Computed values

Gd-substituted GaN in the layered hexagonal phase, kept flat, with Gd at 16.7% cation-site occupancy, -3% biaxial strain relative to the wurtzite phase's (0001) plane, one Ga40Gd8N48 SQS cell / r2SCAN+rVV10 / mean Bader charge of Ga 1.61 e / mean Bader charge of Gd 1.94 e / mean Bader charge of N -1.66 e
NaCl-type GaN with 4.17% Ca and 4.17% Si substitution on the cation sublattice, stress-free, Ga44Ca2Si2N48 SQS supercell, one configuration / r2SCAN+rVV10 / mean Bader charge of Ga 1.75 e / mean Bader charge of Si 3.09 e / mean Bader charge of Ca 1.42 e / mean Bader charge of N -1.79 e
sphalerite-structure GaN:(Ca,Zr) with 12.5 at.% Ca and 12.5 at.% Zr relative to all cations, stress-free, Ga36Ca6Zr6N48 SQS supercell, one configuration / r2SCAN+rVV10 / mean Bader charge of Ga 1.62 e / mean Bader charge of Zr 2.26 e / mean Bader charge of Ca 1.44 e / mean Bader charge of N -1.68 e
tetragonal (P42/nmc) ZrO2 with Ga on 6.25% of the cation sites and compensating vacancies on 1.56% of the O sites, clamped to the polar phase's (111) plane at -2% biaxial strain, in its own lowest orientation, one quasi-random Zr30Ga2O63 cell / r2SCAN+rVV10 / mean Bader charge of Ga 2.00 e / mean Bader charge of Zr 2.69 e / mean Bader charge of O -1.34 e
lanthanum-doped wurtzite GaN (8.33% of cation sites), (0001) film, εxx = εyy = +3%, single SQS cell (Ga44La4N48) / r2SCAN+rVV10 / mean Bader charge of Ga 1.63 e / mean Bader charge of La 1.88 e / mean Bader charge of N -1.65 e
scandium-doped zinc blende GaN, 25 at.% on the cation sublattice, stress-free, Ga36Sc12N48 SQS supercell, one configuration / r2SCAN+rVV10 / mean Bader charge of Ga 1.63 e / mean Bader charge of Sc 1.88 e / mean Bader charge of N -1.69 e
Y-substituted GaN in the layered hexagonal phase, kept flat, with Y at 33.3% cation-site occupancy, stress-free, Ga32Y16N48 SQS supercell, one configuration / r2SCAN+rVV10 / mean Bader charge of Ga 1.62 e / mean Bader charge of Y 1.99 e / mean Bader charge of N -1.74 e
lanthanum-doped wurtzite GaN (33.3% of cation sites), stress-free, Ga32La16N48 SQS supercell, one configuration / r2SCAN+rVV10 / mean Bader charge of Ga 1.59 e / mean Bader charge of La 1.82 e / mean Bader charge of N -1.67 e
rock-salt Ga0.75Sc0.25N doped with 2.08 at.% Y (cation basis), stress-free, Ga35Sc12YN48 SQS supercell, one configuration / r2SCAN+rVV10 / mean Bader charge of Ga 1.71 e / mean Bader charge of Sc 1.92 e / mean Bader charge of Y 2.00 e / mean Bader charge of N -1.77 e
gallium- and niobium-codoped HfO2, space group Pbcn (No. 60), cation-site fractions 12.5% Ga and 12.5% Nb, stress-free, Hf24Ga4Nb4O64 SQS supercell, one configuration / r2SCAN+rVV10 / mean Bader charge of Ga 2.04 e / mean Bader charge of Hf 2.73 e / mean Bader charge of Nb 2.90 e / mean Bader charge of O -1.33 e
rock-salt GaN doped with 4.17 at.% Sc (cation basis), stress-free, Ga46Sc2N48 SQS supercell, one configuration / r2SCAN+rVV10 / mean Bader charge of Ga 1.76 e / mean Bader charge of Sc 1.94 e / mean Bader charge of N -1.76 e
wurtzite GaN with La on 16.7% of the cation sites, (0001) film at -2% biaxial strain, one quasi-random Ga40La8N48 cell / r2SCAN+rVV10 / mean Bader charge of Ga 1.63 e / mean Bader charge of La 1.84 e / mean Bader charge of N -1.67 e